DFT results

Experiment gives LiCl (rock salt, Fm-3m) a band gap of 9.4 eV (mostly low-temperature values).
Task: estimate the hybrid DFT (HSE06) result for wurtzite LiCl.
Answer: calculated direct gap E_g^dir 7.41 eV

Q: What does DFT (r2SCAN) give for a (101)-oriented surface of Hf3Te4 in C2/m?
A: The E_surf is 0.23 J/m2.

Task: estimate the DFT (r2SCAN) result for MgRuP in Pnma.
Answer: ΔH_f -0.69 eV atom⁻¹

Q: What does r2SCAN+U give for Gd7V8MoF48 in C2/m (remark: the magnetic order is undecided)?
A: The highest magnetic moment on any atom is 6.84 μ_B, the volume magnetization μ_0M is 0.39 T and the energetic preference for ferromagnetism over the lowest-lying alternative ordering is -5 meV per magnetic atom.

Q: What does hybrid DFT (HSE06) give for BaMg2O3 in Immm?
A: The minimum vertical separation between the two lowest conduction bands near the CBM (HSE06, up to 5 eV) is 2.16 eV.

Q: What does r2SCAN+rVV10 give for Ba3Hf2O7 in I4/mmm?
A: The bulk modulus K is 140 GPa.

Task: estimate the DFT (r2SCAN) result for Sr3MnRuO7 in I4mm.
Answer: mean atomic volume 12.7 Å³/atom

Q: What does hybrid DFT (HSE06) give for Ag2HgGeTe3S in Cm?
A: The mean atomic volume is 30.2 Å³/atom.

Q: What does DFT (r2SCAN) give for a (0001)-oriented surface of Gd3YO6 in R-3?
A: The E_surf is 1.28 J/m2.

Q: What does DFT (r2SCAN) give for NiRh18Zn10B8 in P4/mbm (remark: the magnetic order is undecided)?
A: The highest magnetic moment on any atom is 1.06 μ_B, the volume magnetization μ_0M is 0.05 T, the magnitude of the spin polarisation of the Fermi-level density of states is 5 % and the energetic preference for ferromagnetism over the lowest-lying alternative ordering is 4 meV per magnetic atom.

Q: What does r2SCAN+U give for Y3MoO6 in R-3?
A: The crystallographic density D_x is 5.35 g/cm3 and the E_compound − E_competing phases is -6 meV atom⁻¹.

Q: What does the study of adsorption in HSE06+D4 (starting from r2SCAN's structures) give for the (0001) surface of La2Rh3Ga in R-3m?
A: The ΔE_ads(CO) at the HSE06-D4 level is -2.92 eV.

Task: estimate the DFT (r2SCAN) result for NaCl-type SrO.
Answer: band gap temperature coefficient near 300 K at fixed lattice (r2SCAN phonons) -0.390 meV/K

Q: What does DFT (r2SCAN) give for MgPd5Hg2 in Cmmm?
A: The magnetic moment per atom is 0.00 μB/atom.

Q: What does r2SCAN+U give for Al2VO5 in Cmcm?
A: The crystallographic density D_x is 3.82 g/cm3 and the E_compound − E_competing phases is 41 meV atom⁻¹.

Q: What does r2SCAN+rVV10 give for RaLaAuS3 in Cmcm?
A: The mean atomic volume is 26.4 Å³/atom.